[optB88-vdW//rev-vdW-DF2] reaction MoHCp2* → MoH(Cp)* + (Cp)* on Mo(110) (remark: this method puts whole depositions too far uphill): ΔE of reaction with adsorbates at infinite separation = -0.24 eV
[optB88-vdW//r2SCAN+rVV10] bare (110) face of tungsten, reaction Mo(CO)6 → Mo(CO)5* + CO* at a full inhibitor layer of trimethylamine (bound by NMe3 → C3H8N* + ½ H2; 3.4 per nm²), less one molecule per cell,, 1.48 nm² of surface per supercell (remark: not checked against measurements; the inhibitors move aside, over an unknown barrier): reaction energy from the separated reactants to the adsorbed products = -3.39 eV
[rev-vdW-DF2] Ru(acac)2* → Ru(CH3C(O)CHC(CH2)O)(acac)* + H* on Ru(0001), acac: acetylacetonate (remark: this method puts whole depositions too far uphill): ΔE of reaction with adsorbates at infinite separation = -0.67 eV
[rev-vdW-DF2//r2SCAN+rVV10] bare α-quartz SiO2(0001), closed by siloxane bridges, reaction SiMe3(NMe2) → SiMe3* + NMe2* (dissociative adsorption), slab model with a 1.44 nm² lateral cell (remark: not checked against measurements; may be largely strain): reaction energy ΔE, separated reactants → product = 2.86 eV
[RPBE//rev-vdW-DF2] the reaction H2* → 2 H* on Rh(211) (remark: not checked against measurements): ΔE of reaction with adsorbates at infinite separation = -0.48 eV
[optB88-vdW//rev-vdW-DF2] CH3NH(ads) → CH2NH(ads) + H(ads) on the Cu(111) surface (remark: not checked against measurements): ΔE of reaction with adsorbates at infinite separation = 0.45 eV
[rev-vdW-DF2//r2SCAN+rVV10] bare TiN(100) surface, reaction Ru(tmm)(CO)3 → Ru(tmm)(CO)2* + CO* (Ru(tmm)(CO)3 = tricarbonyl(trimethylenemethane)ruthenium) at a full inhibitor layer of trimethoxy(propyl)silane (bound by Si(nPr)(OMe)3 → SiC5H13O2* + CH3O*; 1.7 per nm²), 1.78 nm² of surface per supercell (remark: not checked against measurements): reaction energy from the separated reactants to the adsorbed products = 0.39 eV
[r2SCAN+rVV10//rev-vdW-DF2] reaction of adsorbed cyclo[CCCH2CH2CCCH2CH] with adsorbed O to adsorbed cyclo[CCCH2CHCCCHCH2] and OH on Ir(211) (remark: not checked against measurements): ΔE of reaction with adsorbates at infinite separation = 0.03 eV
[optB88-vdW//rev-vdW-DF2] reaction Ti(CH3CH(CH3)O)3* → Ti(CH3CH(CH3)O)2* + CH3CH(CH3)O* on Si-terminated C49-TiSi2(021) (axes a < c < b) (remark: this method puts whole depositions too far uphill; the surface itself rearranges): ΔE of reaction with adsorbates at infinite separation = -0.60 eV
[HSE06-D3(BJ)//r2SCAN+rVV10] a-HfO2 (6.7 OH/nm²), reaction O-H* + HfI4 → O-HfI3* + HI at a full inhibitor layer of butanethiol (bound by BuSH + OH* → C4H9S* + H2O; 3.3 per nm²), less one molecule per cell,, 1.19 nm² of surface per supercell (remark: not checked against measurements; one patch of a glass that a learned potential made; the separated products may be too high): reaction energy from the separated reactants to the separated products = -0.76 eV